Within DD-r2SCAN, a complex of substitutional carbon on the oxygen site and interstitial fluorine in α-quartz SiO₂ (lowest-energy configuration for each charge state) (remark: not checked against measurements) is found to have a transition level above valence band (+1/0) of 3.89 eV, a pressure coefficient of the transition level's height above the valence band (+1/0) of 40 meV/GPa and a pressure coefficient of the transition level's depth below the conduction band (+1/0) of 89 meV/GPa.